According to PBEsol, tetragonal Mg2CdZn2Se5 (I-4m2) has a hole mass (harmonic mean over directions) of 0.323 m_e, a shear modulus (Hill average) of 19.09 GPa, a Young's modulus (Hill average) of 51.30 GPa, an elastic constant C11 of 86.90 GPa and an elastic constant C12 of 29.54 GPa.

At the rVV10 level, C6Cl4O6Ru2 (C2/m) (at 2 GPa) (remark: doubtful) shows a hole mass (harmonic mean over directions) of 4.351 m_e.